DFT results

A 2D form of ordered Sn0.5Ge0.5Bi2Te4 was studied in GLLB-SC, where its harmonic average of the effective mass of holes over crystal directions equals 0.690 m_0.